Computed values

TaSi2 in P3112, Ru substituting for Si, 1 in 18 / HSE / substitutional energy 1.7 eV